Simulation summary

When the (110) surface of Mn4Ni5Sb4 in P-43m is calculated with RPBE, the adsorption energy of whole CO in RPBE is -1.39 eV.
When a (110)-oriented surface of orthorhombic Mn₃Ni₄Sb₃ in No. 44 is calculated with RPBE, the adsorption energy of whole CO in RPBE is -1.44 eV.